PBEsol predicts that a (010)-oriented Y2Rh2Zn surface (Immm) (11.6 Å film) has an electronic DOS in a window of about ±0.2 eV centered on the Fermi energy of 0.568 states/eV per atom.
DD-r²SCANH gives CdHgS2 (Pmc2_1) a computed largest gap near EF of 1.473 eV and a computed electronic gap between occupied and empty levels of 1.473 eV.
LAK predicts that a neutral interstitial O atom in PbSn3Se4 (Cmmm) (32-atom cell) has a computed electronic gap between occupied and empty levels of 0.000 eV.
PBEsol predicts that Pd3Cu4 (Fmmm) (remark: doubtful: it relaxed to a cell whose proportions differ from the given one's by over 8%) has an electronic DOS in a window of about ±0.4 eV centered on the Fermi energy of 0.583 states/eV per atom.
r2SCAN gives a neutral Ta-on-W antisite in Ta2WMoC4 (P3m1) (32-atom cell) an average displacement of first-nearest-neighbor atoms away from the defect site of 0.036 Å and a maximum atomic displacement in the host lattice of 0.039 Å.
r2SCAN predicts that a Zn-for-Ga substitution in Ta4GaP (P4/mcc) (1 in 4) has an electronic DOS in a window of about ±0.4 eV centered on the Fermi energy of 0.509 states/eV per atom.
PBEsol gives La3Cu4In4 (I-43m) a volume per atom of 22.3 A^3/atom.
r2SCAN predicts that GaAl3As3Bi (R3m) has an average electron effective mass of 0.11 mₑ.